Crystal	System	Method	Nuclear quadrupole coupling constant (NQCC) of gallium-69 [MHz]	EFG asymmetry parameter η	Site spin magnetisation (Voronoi-cell integration) [electrons]	Spin-up minus spin-down s occupation in the atom's PAW sphere [electrons]	net p-electron spin within the atom's projector augmented-wave sphere [electrons]
wurtzite gallium nitride	(Li_Ga–Mn_Ga) defect complex, charge 0, spin 1, about Cs symmetry, nucleus: Ga with 4 N at 1.87 to 2.04 Å, 3.21 Å from the atom with the most spin, mean of 2 alike	HSE06 hybrid DFT	-28.9	0.88	0.007	0.003	0.006